Calculated properties

With rev-vdW-DF2//r2SCAN+rVV10, we obtain for the reaction Ru(dmbd)(CO)3 → Ru(dmbd)(CO)2* + CO* (Ru(dmbd)(CO)3 = tricarbonyl(2,3-dimethylbutadiene)ruthenium) at a full inhibitor layer of (dimethylamino)trimethylsilane (bound by SiMe3(NMe2) → SiC5H14N* + ½ H2; 1.9 per nm²) on bare ruthenium(0001) (1.57 nm² supercell) (remark: not checked against measurements; from a constrained structure, not a true saddle; the inhibitors move aside, over an unknown barrier; the top may be a constrained point on the way into the layer) a ΔE$_{TS}$ (vs. separated reactants) of 0.98 eV.
Calculations on a Ti vacancy (in the electrode's outer plane; nearest its centre are N at 2.1 Å, N at 2.2 Å and N at 2.2 Å) in a stack of monoclinic HfO$_{2}$(010) sandwiched between TiN(001) electrodes with PBEsol on r2SCAN geometries (remark: atoms' shifts narrowly missed their lab check; one small model of the interface; the stack has a lower, rebuilt form) yield a defect-induced initial-state Ti 2p core-level shift for one atom 2.8 Å from the defect center of 0.08 eV, a defect-induced initial-state O 1s core-level shift for one atom 2.8 Å from the defect center of -0.38 eV, a defect-induced Ti 2p core-level binding energy shift (initial-state approximation, single atom at 2.9 Å from the defect centre, lower-valued of 2 groups there) of -0.01 eV, a defect-induced ΔE$_{B}$(Ti 2p) (initial state, one atom 2.9 Å from the defect center, higher of 2 distinct values there) of 0.10 eV, a defect-induced Ti 2p core-level binding energy shift (initial-state approximation, single atom at 3.0 Å from the defect centre, lower-valued of 2 groups there) of -0.02 eV and a defect-induced ΔE$_{B}$(Ti 2p) (initial state, one atom 3.0 Å from the defect center, higher of 2 distinct values there) of 0.06 eV.
Calculations on an N atom (in C4H10N; bonded to 2 C, and to Si of the surface) of reacted SiH2(NEt2)2 (split into C4H12NSi (on O) and C4H10N (on Si)) on dried non-crystalline SiO$_{2}$ with strained, surface-exposed Si and free OH at an areal density of 1.4 nm⁻² (surface coverage 0.69 nm⁻²) with HSE06 ΔSCF on r2SCAN+rVV10 geometries (remark: not checked against measurements; one small patch, and a learned potential made the glass; the surface is metastable, as it has a lower form; other products may be lower) yield a core-level N 1s binding-energy shift (relative to N bonded to 2 C and Si in gaseous SiH2(NEt2)2) of 0.42 eV.
Calculations on the product complex of the gas-phase silylation Rh(CH2CHCHCH2)Cp + SiH4 → Rh(CH2CHCHCH2)(SiH3) + CpH (singlet spin state) with ωB97X-D3(BJ) yield a r_Rh–C (bond cleaved in the reaction) of 2.14 Å, a Mayer bond index of the Rh-C bond that the reaction cleaves of 2.18, a r_H–Si (bond cleaved in the reaction) of 2.62 Å, a Mayer bond index of the H-Si bond that the reaction cleaves of 0.00, a Rh–Si separation for the bond created by the reaction of 2.35 Å and a Rh–Si Mayer BO (bond made in the reaction) of 0.77.
Calculations on a sodium-for-aluminum substitution (NaAl) in wurtzite aluminum nitride (charge state -2, free-carrier scattering neglected, defect concentration 1 × 10²⁰ cm⁻³, directionally averaged) with HSE06 (partly with r2SCAN force constants) + T-matrix and Boltzmann transport (remark: the same calculation in r2SCAN missed its lab check on dopants that give free carriers; the defect's scattering is probably a little low) yield a lattice thermal conductivity κ$_{L}$ at room temperature including only the force-constant perturbation of the defect of 169 W m-1 K-1.
With r2SCAN, we obtain for interstitial Ta in 3C-SiC in F-43m (remark: the spin is unsure; a lower state may be missing) an on-site magnetic moment of Ta in the +2 charge state, integrated over the PAW sphere of 0.24 Bohr magnetons and an on-site magnetic moment of Ta in the 0 charge state, integrated over the PAW sphere of 0.25 Bohr magnetons.
Calculations on inward H diffusion at stepped Ir(211) (7 H adatoms per cell (9.6 per nm²), the least tightly bound one going from its lowest-energy adsorbed state to its lowest-energy absorbed state up to 2.15 Å deep, the rest staying on the surface) with r2SCAN+rVV10 on rescaled rev-vdW-DF2 geometries (remark: not checked against measurements) yield an overall ΔE‡ (no ZPE correction) of 1.46 eV.
Calculations on RhCl(PF3)2 adsorbed on Rh(111) already carrying 2.5 Cl adatoms per square nanometre (simulation cell of 1.57 nm² in the surface plane) with optB88-vdW//rev-vdW-DF2 (remark: the same calculation in rev-vdW-DF2 missed its lab check on clean surfaces; it may split as it lands) yield an E$_{ad}$ (negative = bound) of -3.43 eV and a shift in adsorption energy vs. the clean surface (positive if weaker) of -0.03 eV.
With ωB97M-V/SMD//B3LYP-D4 with 12 explicit outer waters, we obtain for [Ag(C$_{2}$O$_{4}$)(H$_{2}$O)$_{2}$]- in aqueous media (roughly tetrahedral, singlet, ligand bound by 2 carboxyl O; ligand, in any protonation state: oxalate) a total intrinsic atomic orbital (IAO) charge on the outer waters of -0.15 e.
Calculations on an inhibitor layer of acetic acid (bound by AcOH → C2H3O* + O* + ½ H2) on bare Mo(110) (1.54 nm² cell, 0.7 molecules per nm²) with r2SCAN+rVV10 (remark: the first product reacted further) yield a fractional surface coverage by the molecules' van der Waals spheres of 0.15, a maximum opening diameter of 9.5 Å and an average layer height above the surface, taken at the molecules' uppermost atoms of 3.5 Å.
With r2SCAN-D4//ωB97X-D3(BJ), we obtain for gaseous Mg(NHMe)2 (name: bis(methylamido)magnesium) (remark: not checked against measurements) a vertical IP of 7.14 eV, an adiabatic IP of 7.10 eV, an adiabatic electron affinity (AEA) of 0.45 eV and a vertical detachment energy of the anion of 0.95 eV.
With r2SCAN, we obtain for a Zn atom (bonded to 4 O; 2.59 Å from the defect) at an O vacancy (charge 0; the missing O was bonded to 2 Ga and 2 Zn; nearest metals Ga at 1.6 Å, Ga at 1.7 Å, Zn at 2.6 Å, Zn at 2.8 Å and Zn at 3.3 Å) in non-crystalline Ga-Zn oxide of metal composition Ga:Zn = 1:2 (remark: not checked against measurements; a learned potential made the glass; includes a lasting rearrangement of the glass; with the core hole its sign may differ) a Zn 1s BE shift (initial state only) vs. mean Zn BE of the defect-free film of 0.28 eV and an initial-state Zn 1s core-level binding energy shift relative to the same atom in the defect-free structure of 0.33 eV.
Calculations on the reaction Si-N + H2S → Si-SH + H-N of one molecule with one Si-N bond in a-SiCN:H with 39 at.% H (modeled as Si$_{36}$N$_{22}$C$_{28}$H$_{54}$) (single representative site, Si-N length 1.73 Å, attacked Si coordination 2 N + 2 C, leaving N coordination 1 H + 2 Si, angles at N of 121 and 123 deg to the bond) with r2SCAN+rVV10 (remark: barely checked against measurements; the glass is a bond-switching model; probably about 0.2 eV too low, to judge by coupled cluster on molecules; the attacked bond doesn't fully break) yield a TS energy (relative to the isolated molecule and bare glass) of 1.50 eV and a reaction barrier measured from the molecule's most stable state beside the bond of 1.83 eV.
With ωB97M(2)//PBE0-D3(BJ), we obtain for the gas-phase reaction Ga(OEt) → GaH + MeCHO (remark: not checked against measurements; the saddle lies below the separated products) an enthalpy of activation, ΔH‡, at T = 298 K for one step of 169.1 kJ/mol.
With PBEsol + dilute-defect thermodynamics, we obtain for a vacancy on the nickel sublattice (VNi) in Ni$_{5}$Al$_{3}$ in Cmmm (Wyckoff 4h Ni site, lattice parameter a smaller than b) (remark: not checked against measurements) an effective defect formation energy in the stoichiometric compound at low temperature of 1.03 eV.
With CCSD(T)//ωB97X-D3(BJ), we obtain for the gas-phase dissociative ionization e⁻ + Ru(C4H6)(CO) → Ru(CO) + 1,3-C4H6⁺ + 2 e⁻ (ligand: butadiene) (remark: not checked against measurements; some of this molecule's thresholds have a large triples correction) a thermochemical threshold E$_{th}$(0 K) of 11.80 eV.
With r2SCAN, we obtain for a random wurtzite Ga0.917B0.083N alloy a lattice parameter a of 3.130 Å, a lattice constant c of 5.106 Å, a mean d(B-N) of 1.660 Å and a mean d(Ga-N) of 1.943 Å.
With scalar-relativistic LDA, we obtain for an isolated pair of neutral Ge and Lu atoms (lowest electronic state found, relative to the separate atoms) (remark: not checked against measurements) an E$_{int}$ at R = 0.35 Å of 7940.7 eV, an E$_{int}$ at R = 0.4 Å of 5350.2 eV, an E$_{int}$ at R = 0.45 Å of 3739.6 eV, an E$_{int}$ at R = 0.5 Å of 2684.7 eV, an E$_{int}$ at R = 0.6 Å of 1436.4 eV and an E$_{int}$ at R = 0.7 Å of 784.7 eV.
With r2SCAN+rVV10, we obtain for polar Pca2₁ HfO$_{2}$ containing Ca on 3.12% of cation sites together with compensating O-site vacancies on 1.56% of O sites ((111) epitaxial film, biaxial strain of 0%, alloy modelled by one Hf$_{31}$CaO$_{63}$ SQS, spatially uniform switching by oxygen transit through the metal planes, via Pbcm) (remark: this method missed its lab check; real films switch at far lower fields) a forward intrinsic coercive field (maximum-slope estimate from the switching path) of 19.5 MV/cm and a backward intrinsic coercive field (maximum-slope estimate from the switching path) of 18.3 MV/cm.
Calculations on substitutional iridium (IrSi) in diamond cubic silicon in Fd$\bar{3}$m (defects of charge +1 at 1 × 10²⁰ cm⁻³, no scattering by free electrons or holes) with PBEsol (partly with r2SCAN force constants) + T-matrix and Boltzmann transport (remark: the same calculation in r2SCAN missed its lab check on dopants that give free carriers; from a small supercell, whose images affect the defect strongly) yield an avg. phonon-defect relaxation rate 1/τ$_{def}$ (f = 1 THz) of 1.8 ns⁻¹, an avg. phonon-defect relaxation rate 1/τ$_{def}$ (f = 1.5 THz) of 22 ns⁻¹, an avg. phonon-defect relaxation rate 1/τ$_{def}$ (f = 2 THz) of 540 ns⁻¹, an avg. phonon-defect relaxation rate 1/τ$_{def}$ (f = 3 THz) of 66 ns⁻¹, an avg. phonon-defect relaxation rate 1/τ$_{def}$ (f = 4 THz) of 74 ns⁻¹ and an avg. phonon-defect relaxation rate 1/τ$_{def}$ (f = 6 THz) of 85 ns⁻¹.
With scalar-relativistic PBE0, we obtain for a neutral Kr atom interacting with a neutral Rh atom in vacuum (lowest-energy state found, classical scattering from the repulsive branch, as a function of c.m. collision energy) (remark: not checked against measurements) a transport cross section at 100 eV of 4.63 Å², a transport cross section at 300 eV of 2.99 Å², a transport cross section at 1000 eV of 1.67 Å² and a transport cross section at 3000 eV of 0.868 Å².
Calculations on the gas-phase dissociation NiCpF → NiF + Cp with PBE0-D3(BJ)//ωB97X-D3(BJ) (remark: not checked against measurements) yield a BDE at 0 K of 3.71 eV.
With HSE06 (partly with r2SCAN force constants) + T-matrix and Boltzmann transport, we obtain for a tin-for-arsenic substitution (SnAs) in cubic aluminum arsenide (defects of charge -1 at 1 × 10²⁰ cm⁻³, no scattering by free electrons or holes) (remark: the same calculation in r2SCAN missed its lab check on dopants that give free carriers; the defect's scattering is probably a little low) a κ$_{L}$ reduction at room temperature of 56 % and a defect contribution to the thermal resistivity at room temperature of 13 m K/kW.
With optB88-vdW//rev-vdW-DF2, we obtain for the dissociation of adsorbed CH$_{2}$C(CH$_{2}$)NH$_{2}$ into adsorbed CH$_{2}$C(CH$_{2}$)NH and H on Cu(111) (remark: the same calculation in rev-vdW-DF2 missed its lab check) a reaction barrier measured from the adsorbed reactant of 1.48 eV.